DFT results

- Na2MnP2O7 (P-1): r2SCAN+U second-order elastic constant C24 7.7 GPa, second-order elastic constant C25 -2.3 GPa, second-order elastic constant C26 -12.7 GPa, second-order elastic constant C34 -17.8 GPa, second-order elastic constant C35 -3.9 GPa, second-order elastic constant C36 1.0 GPa
- CaLa5S6 (C2/m): r2SCAN+rVV10 second-order elastic constant C46 28.9 GPa
- Bi4ZnO9 (P2/c): DFT-r2SCAN second-order elastic constant C44 35.8 GPa, second-order elastic constant C55 45.4 GPa, second-order elastic constant C66 38.3 GPa, second-order elastic constant C15 -20.0 GPa, second-order elastic constant C25 -12.2 GPa, second-order elastic constant C35 -18.7 GPa
- CF4 (C2/c): r2SCAN+rVV10 second-order elastic constant C11 21.8 GPa, second-order elastic constant C12 5.6 GPa, second-order elastic constant C13 5.3 GPa, second-order elastic constant C22 19.5 GPa, second-order elastic constant C23 4.0 GPa, second-order elastic constant C33 20.7 GPa
- Ni2FeSbO6 (R3): r2SCAN+U second-order elastic constant C11 333 GPa, second-order elastic constant C12 147 GPa, second-order elastic constant C13 134 GPa, second-order elastic constant C33 297 GPa, second-order elastic constant C44 94.8 GPa, second-order elastic constant C14 1.6 GPa
- YAlSn2 (P4/mmm): DFT-r2SCAN second-order elastic constant C11 93.6 GPa, second-order elastic constant C12 52.0 GPa, second-order elastic constant C13 55.0 GPa, second-order elastic constant C33 90.3 GPa, second-order elastic constant C44 35.9 GPa, second-order elastic constant C66 34.5 GPa
- BaSr2(AsO4)2 (R-3m): DFT-r2SCAN second-order elastic constant C11 133 GPa, second-order elastic constant C12 52.7 GPa, second-order elastic constant C13 57.7 GPa, second-order elastic constant C33 188 GPa, second-order elastic constant C44 40.0 GPa, second-order elastic constant C14 -8.3 GPa
- V5Se4S4 (C2/m): DFT-r2SCAN second-order elastic constant C11 110 GPa, second-order elastic constant C12 32.4 GPa, second-order elastic constant C13 42.1 GPa, second-order elastic constant C22 152 GPa, second-order elastic constant C23 40.0 GPa, second-order elastic constant C33 156 GPa
- LiBa2Al(CN2)4 (P2_12_12_1): DFT-r2SCAN second-order elastic constant C11 50.3 GPa, second-order elastic constant C12 39.0 GPa, second-order elastic constant C13 32.8 GPa, second-order elastic constant C22 87.3 GPa, second-order elastic constant C23 38.6 GPa, second-order elastic constant C33 75.8 GPa
- CaTi2O2(PO4)2 (Fdd2): DFT-r2SCAN second-order elastic constant C11 167 GPa, second-order elastic constant C12 64.9 GPa, second-order elastic constant C13 96.4 GPa, second-order elastic constant C22 198 GPa, second-order elastic constant C23 86.8 GPa, second-order elastic constant C33 253 GPa
- Y6Rh2Te3S (C2/m): r2SCAN+rVV10 second-order elastic constant C44 40.2 GPa, second-order elastic constant C55 42.7 GPa, second-order elastic constant C66 36.3 GPa, second-order elastic constant C15 -10.8 GPa, second-order elastic constant C25 12.5 GPa, second-order elastic constant C35 -0.4 GPa
- MgTa2B6 (P6/mmm): DFT-r2SCAN second-order elastic constant C11 634 GPa, second-order elastic constant C12 84.9 GPa, second-order elastic constant C13 121 GPa, second-order elastic constant C33 473 GPa, second-order elastic constant C44 238 GPa
- CaY3Se4 (Cmmm): DFT-r2SCAN second-order elastic constant C44 26.4 GPa, second-order elastic constant C55 81.2 GPa, second-order elastic constant C66 26.3 GPa
- Sc3Co2Si4 (C2/m): DFT-r2SCAN second-order elastic constant C11 214 GPa, second-order elastic constant C12 93.8 GPa, second-order elastic constant C13 58.5 GPa, second-order elastic constant C22 271 GPa, second-order elastic constant C23 69.8 GPa, second-order elastic constant C33 280 GPa
- ordered Mg3In0.5Ga0.5 (C2/m): DFT-r2SCAN second-order elastic constant C46 -1.0 GPa
- Sc4CoAl (F-43m): DFT-r2SCAN second-order elastic constant C11 120 GPa, second-order elastic constant C12 55.7 GPa, second-order elastic constant C44 30.4 GPa